Computed values

Calculations on the SnCl4 + SiH2Cl2 → SnHCl3 + SiHCl3 TS (ligand exchange, gas phase) (reaction path with 2S+1 = 1) with ωB97X-D3(BJ) yield a magnitude of the imaginary vibrational frequency of 120 cm⁻¹, a length of the additional Sn-Si bond between the two reactants of 3.16 Å, a Mayer bond order of the additional Sn–Si bond between the two reactants of 0.15 and a net Hirshfeld charge on the first reactant moiety of 0.05 e.

Calculations on the transition state of the gas-phase reaction RuCp2 + Si(NH2)4 → Ru(NHSi(NH2)3)Cp + CpH (singlet path; second reactant: a molecular model of an amino group; surface modeled: silicon nitride) with ωB97X-D3(BJ) (remark: another of the model's groups binds in the highest saddle, which may lie too low) yield a magnitude of the imaginary vibrational frequency of 1314 cm⁻¹, a length of the additional Ru-N bond between the two reactants of 2.18 Å, a Mayer bond order of the additional Ru–N bond between the two reactants of 0.42 and a net Hirshfeld charge on the first reactant moiety of -0.02 e.

With ωB97X-D3(BJ), we obtain for the transition state of the gas-phase oxidative addition Ru(CH3)Cp(CO) + SiH2Cl2 → Ru(SiH2Cl)(CH3)CpCl(CO) (reaction path with 2S+1 = 1) a magnitude of the imaginary vibrational frequency of 79 cm⁻¹ and a net Hirshfeld charge on the first reactant moiety of 0.11 e.

With ωB97X-D3(BJ), we obtain for the transition state of the gas-phase reaction Ru(EtCp)2 + Si(OH)(NH2)3 → Ru(OSi(NH2)3)(EtCp) + EtCpH (singlet path; second reactant: a molecular model of a silanol on nitride; surface modeled: silicon nitride; EtCpH: 1-ethylcyclopentadiene) (remark: another of the model's groups binds in the highest saddle, which may lie too low) a magnitude of the imaginary vibrational frequency of 1376 cm⁻¹, a length of the additional Ru-N bond between the two reactants of 2.18 Å, a Mayer bond order of the additional Ru–N bond between the two reactants of 0.42 and a net Hirshfeld charge on the first reactant moiety of -0.01 e.

With ωB97X-V, we obtain for the transition state of the gas-phase protolysis Ru(C2H5)Cp(CO)2 + HCl → Ru(C2H5)Cl(CO)2 + CpH (reaction path with 2S+1 = 1) a magnitude of the imaginary vibrational frequency of 121 cm⁻¹ and a net Hirshfeld charge on the first reactant moiety of -0.05 e.

Calculations on the saddle point for the gas-phase SiH2Cl2 + H → SiH2Cl + HCl abstraction reaction (doublet-state reaction) with ωB97X-D3(BJ) yield a magnitude of the imaginary vibrational frequency of 94 cm⁻¹, a length of the additional Si-H bond between the two reactants of 1.60 Å, a Mayer bond order of the additional Si–H bond between the two reactants of 0.60, a net Hirshfeld charge on the first reactant moiety of 0.00 e and a total spin population on the atoms of the first reactant of 0.90.

Calculations on the transition state of the gas-phase reaction Ru(EtCp)(dmpd) + Si(OH)4 → Ru(OSi(OH)3)(EtCp) + Hdmpd (singlet path; second reactant: a molecular model of a silanol, in a model with no Si-H; surface modeled: silica; Hdmpd: 2,4-dimethyl-1,3-pentadiene, dmpd: 2,4-dimethylpentadienyl) with ωB97X-D3(BJ) yield a magnitude of the imaginary vibrational frequency of 1396 cm⁻¹ and a net Hirshfeld charge on the first reactant moiety of 0.19 e.

Calculations on the transition state of the gas-phase abstraction Ir(acac)(CO)2 + CH3 → Ir(CH3C(O)CHC(CH2)O)(CO)2 + CH4 (doublet path; acac: acetylacetonate) with ωB97X-D3(BJ) yield a magnitude of the imaginary vibrational frequency of 1628 cm⁻¹, a net Hirshfeld charge on the first reactant moiety of -0.03 e and a total spin population on the atoms of the first reactant of 0.45.

With ωB97X-D3(BJ), we obtain for the transition state of the gas-phase reaction Al(CH3)3 + cyclo[CH2SiH2CH2SiH2] → Al(CH2SiH2CH2SiH2CH3)(CH3)2 (singlet path; second reactant: a molecular model of a carbosilane ring of two Si; surface modeled: a low-k organosilicate) a magnitude of the imaginary vibrational frequency of 317 cm⁻¹, a length of the additional Al-Si bond between the two reactants of 2.55 Å, a Mayer bond order of the additional Al–Si bond between the two reactants of 0.29 and a net Hirshfeld charge on the first reactant moiety of 0.01 e.

With ωB97X-D3(BJ), we obtain for the MoCl5 + SiH2I2 → MoCl4I + SiH2ClI TS (ligand exchange, gas phase) (doublet-state reaction) a magnitude of the imaginary vibrational frequency of 110 cm⁻¹, a net Hirshfeld charge on the first reactant moiety of 0.03 e and a total spin population on the atoms of the first reactant of 0.97.

Calculations on the TS of the oxidative addition CuCl(g) + SiH2Cl2(g) → CuH(SiHCl2)Cl(g) (on the triplet potential energy surface) with ωB97X-D3(BJ) yield a magnitude of the imaginary vibrational frequency of 135 cm⁻¹, a net Hirshfeld charge on the first reactant moiety of 0.11 e and a total spin population on the atoms of the first reactant of 1.48.

With ωB97X-V, we obtain for the transition state of the gas-phase silylation Mo(N(CH3)2)4 + SiH4 → Mo(N(CH3)2)3(SiH3) + HN(CH3)2 (reaction path with 2S+1 = 1) a magnitude of the imaginary vibrational frequency of 1316 cm⁻¹, a length of the additional Mo-H bond between the two reactants of 2.04 Å, a Mayer bond order of the additional Mo–H bond between the two reactants of 0.19 and a net Hirshfeld charge on the first reactant moiety of 0.18 e.

Calculations on the first-order saddle point along the gas-phase silylation pathway from Al(CH3)2Cl + SiH4 to Al(SiH3)(CH3)2 + HCl (reaction path with 2S+1 = 1) with ωB97X-D3(BJ) yield a magnitude of the imaginary vibrational frequency of 470 cm⁻¹ and a net Hirshfeld charge on the first reactant moiety of 0.02 e.

Calculations on the transition state of the gas-phase protolysis SiH3N(CH3)2 + N2H4 → SiH2(N(CH3)2)(NHNH2) + H2 (singlet path) with ωB97X-D3(BJ) yield a magnitude of the imaginary vibrational frequency of 1412 cm⁻¹, a length of the additional Si-H bond between the two reactants of 1.95 Å, a Mayer bond order of the additional Si–H bond between the two reactants of 0.15 and a net Hirshfeld charge on the first reactant moiety of -0.14 e.

With ωB97X-D3(BJ), we obtain for the transition state of the gas-phase abstraction Co(tmeda)Cl2 + CH3 → Co(CH3N(CH3)CH2CHN(CH3)CH3)Cl2 + CH4 (triplet path; tmeda: tetramethylethylenediamine) (remark: spin-contaminated) a magnitude of the imaginary vibrational frequency of 1757 cm⁻¹, a net Hirshfeld charge on the first reactant moiety of 0.01 e and a total spin population on the atoms of the first reactant of 2.52.

With ωB97X-D3(BJ), we obtain for the transition state of the gas-phase reaction HfCp2Cl2 + SiH3OSiOSiH3 → Hf(SiCl(OSiH3)2)Cp2Cl (singlet path; second reactant: a molecular model of a twofold Si, which is a silylene; surface modeled: silica) a magnitude of the imaginary vibrational frequency of 210 cm⁻¹ and a net Hirshfeld charge on the first reactant moiety of 0.09 e.

With ωB97X-D3(BJ), we obtain for the transition state of the gas-phase ligand exchange Ru(C2H5)Cp(CO)2 + SiH2Cl2 → RuHCp(CO)2 + SiHCl2CH2CH3 (reaction path with 2S+1 = 1) a magnitude of the imaginary vibrational frequency of 186 cm⁻¹, a length of the additional Ru-Si bond between the two reactants of 2.41 Å, a Mayer bond order of the additional Ru–Si bond between the two reactants of 0.56 and a net Hirshfeld charge on the first reactant moiety of 0.24 e.

Calculations on the transition state of the gas-phase ligand exchange Cu(dmap)2 + SiH2Cl2 → Cu(dmap)Cl + SiH2ClOCH(CH2N(CH3)2)(CH3) (doublet path; dmap: 1-dimethylamino-2-propoxide) with ωB97X-D3(BJ) yield a magnitude of the imaginary vibrational frequency of 91 cm⁻¹, a net Hirshfeld charge on the first reactant moiety of 0.36 e and a total spin population on the atoms of the first reactant of 0.99.

Calculations on the transition state for the gas-phase protolysis reaction Al(CH3)2Cl + HI → Al(CH3)2I + HCl (reaction path with 2S+1 = 1) with ωB97X-D3(BJ) yield a magnitude of the imaginary vibrational frequency of 539 cm⁻¹ and a net Hirshfeld charge on the first reactant moiety of -0.05 e.

With ωB97X-D3(BJ), we obtain for the transition state of the gas-phase protolysis NiCp2 + HCOOH → Ni(HCOO)Cp + CpH (on the triplet potential energy surface) a magnitude of the imaginary vibrational frequency of 1408 cm⁻¹, a net Hirshfeld charge on the first reactant moiety of 0.12 e and a total spin population on the atoms of the first reactant of 1.94.

Calculations on the transition state of the gas-phase protolysis NbI5 + HCl → NbClI4 + HI (singlet path) with ωB97X-D3(BJ) yield a magnitude of the imaginary vibrational frequency of 639 cm⁻¹ and a net Hirshfeld charge on the first reactant moiety of 0.08 e.

Calculations on the transition state of the gas-phase reaction MoOCl4 + C6H5OH → Mo(OC6H5)(OH)Cl4 (singlet path; second reactant: a molecular model of a phenolic hydroxyl; surface modeled: an oxidised carbon mask, or a resist) with ωB97X-D3(BJ) yield a magnitude of the imaginary vibrational frequency of 1219 cm⁻¹ and a net Hirshfeld charge on the first reactant moiety of -0.03 e.

Calculations on the TiF4 + SiCl4 → TiClF3 + SiCl3F TS (ligand exchange, gas phase) (reaction path with 2S+1 = 1) with ωB97X-D3(BJ) yield a magnitude of the imaginary vibrational frequency of 73 cm⁻¹ and a net Hirshfeld charge on the first reactant moiety of -0.02 e.

With ωB97X-D3(BJ), we obtain for the first-order saddle point along the gas-phase silylation pathway from PtCl2(CO)2 + SiH4 to Pt(SiH3)Cl(CO)2 + HCl (spin multiplicity 1, reaction step 2/2) a magnitude of the imaginary vibrational frequency of 857 cm⁻¹, a length of the additional Pt-H bond between the two reactants of 1.62 Å, a Mayer bond order of the additional Pt–H bond between the two reactants of 0.55, a length of the additional Cl-Si bond between the two reactants of 2.96 Å, a Mayer bond order of the additional Cl–Si bond between the two reactants of 0.18 and a net Hirshfeld charge on the first reactant moiety of 0.00 e.

Calculations on the In(CH3)3 + BCl3 → In(CH3)2Cl + BCl2CH3 TS (ligand exchange, gas phase) (reaction path with 2S+1 = 1) with ωB97X-D3(BJ) yield a magnitude of the imaginary vibrational frequency of 318 cm⁻¹ and a net Hirshfeld charge on the first reactant moiety of 0.00 e.

With ωB97X-D3(BJ), we obtain for the transition state of the gas-phase oxygen transfer Ru(tmm)(CO)2 + N2O → RuO(tmm)(CO)2 + N2 (singlet path; tmm: trimethylenemethane) a magnitude of the imaginary vibrational frequency of 772 cm⁻¹ and a net Hirshfeld charge on the first reactant moiety of 0.03 e.

With ωB97X-D3(BJ), we obtain for the transition state of the gas-phase silylation Rh(hfac)(CO)2 + Si2H6 → Rh(SiH3)(CO)2 + SiH3OC(CF3)(CHC(CF3)(O)) (singlet path, step 2 of 2; hfac: hexafluoroacetylacetonate) a magnitude of the imaginary vibrational frequency of 158 cm⁻¹, a length of the additional Rh-Si bond between the two reactants of 2.41 Å, a Mayer bond order of the additional Rh–Si bond between the two reactants of 0.65 and a net Hirshfeld charge on the first reactant moiety of 0.07 e.

With ωB97X-D3(BJ), we obtain for the gas-phase TS connecting the reactants H2O and Si(NH2)(OSiH3)3 with the products NH3 and Si(OH)(OSiH3)3 (singlet path; second reactant: a molecular model of an amino group on oxide; surface modeled: silicon oxynitride) a magnitude of the imaginary vibrational frequency of 202 cm⁻¹, a length of the additional O-Si bond between the two reactants of 2.03 Å, a Mayer bond order of the additional O–Si bond between the two reactants of 0.48 and a net Hirshfeld charge on the first reactant moiety of -0.02 e.

Calculations on the NbF5 + Al(CH3)3 → Nb(CH3)F4 + Al(CH3)2F TS (ligand exchange, gas phase) (spin multiplicity 1, reaction step 2/2) with ωB97X-D3(BJ) yield a magnitude of the imaginary vibrational frequency of 80 cm⁻¹ and a net Hirshfeld charge on the first reactant moiety of -0.18 e.

Calculations on the AlH(CH3)2 + SiH2Cl2 → AlH2(CH3) + SiHCl2CH3 TS (ligand exchange, gas phase) (reaction path with 2S+1 = 1) with ωB97X-D3(BJ) yield a magnitude of the imaginary vibrational frequency of 151 cm⁻¹, a length of the additional Al-Si bond between the two reactants of 2.59 Å, a Mayer bond order of the additional Al–Si bond between the two reactants of 0.30 and a net Hirshfeld charge on the first reactant moiety of 0.09 e.

With ωB97X-D3(BJ), we obtain for the transition state of the gas-phase protolysis WH2Cp2 + HI → WHCp2I + H2 (reaction path with 2S+1 = 1) a magnitude of the imaginary vibrational frequency of 617 cm⁻¹, a length of the additional W-H bond between the two reactants of 2.45 Å, a Mayer bond order of the additional W–H bond between the two reactants of 0.17 and a net Hirshfeld charge on the first reactant moiety of 0.55 e.

With ωB97X-D3(BJ), we obtain for the GeCl4 + AlH3 → GeHCl3 + AlH2Cl TS (ligand exchange, gas phase) (reaction path with 2S+1 = 1) a magnitude of the imaginary vibrational frequency of 137 cm⁻¹ and a net Hirshfeld charge on the first reactant moiety of 0.15 e.